Crystal  System  Method  Remark  Ga 2p chemical shift in binding energy, referenced to the average of all Ga sites in the defect-free film [eV]
amorphous InGaZnO4  Ga atom (neighbours O at 1.92, 1.95, 1.98, 2.07, 2.09 and 2.22 Å; nearest metal Zn at 2.97 Å), defect-free, quenched sample 6  HSE06 ΔSCF on r2SCAN geometries  not checked against measurements; a learned potential made the glass  0.11